Simulation summary

InGaZnO4 (amorphous, low density, 5.24 g/cm³), nearest metal to an H on metal at an O vacancy holding one H (charge +1)
functional: HSE06 on r²SCAN geometries
remark: such values missed their lab check, which had only other elements; a learned potential made the glass; some sites include a lasting rearrangement of the glass
mean absolute ¹¹⁵In NQCC (C_Q) for 4 sites occupied by In: 265 MHz
smallest absolute ¹¹⁵In quadrupole coupling constant C_Q among 4 sites where the atom is In: 216 MHz
maximum magnitude of the ¹¹⁵In quadrupolar coupling constant C_Q over 4 In sites: 333 MHz
standard deviation (1σ) of the magnitude of the ¹¹⁵In quadrupolar coupling constant C_Q over 4 In sites: 53 MHz